Calculated properties

We ran LAK on a silicon atom occupying a phosphorus lattice site (SiP) (next to 4 Al) in monoclinic In2Al3P2As3 (space group Cm) (1 in 6) (remark: doubtful: it includes the strain energy of another functional's geometry) and found that its substitutional energy is 2.39 eV.